Calculated properties

Si$_{0.5}$Ge$_{0.5}$(100)-2×1 with one Cl saturating the dangling bond of each dimer atom, etch step (*Si)GeCl3 + *Si-Cl → *Si-*Si + GeCl4(g), where the two that stay were already bonded before the step (GeCl4 leaving, with a neighbour's Cl; once the site has reacted with 2 HCl), scission of the 2.43 Å bond at the Ge with starting bonds Ge-Cl 2.15, 2.15, 2.15 Å and Ge-Si 2.43 Å, in-plane cell area 1.22 nm² by r²SCAN+rVV10 (remark: this method missed its lab check on barriers; includes the strain of a crowded layer; one random arrangement of the alloy) → activation barrier 1.87 eV, overall activation energy (maximum energy rise from any state to any later state, desorption included) 1.95 eV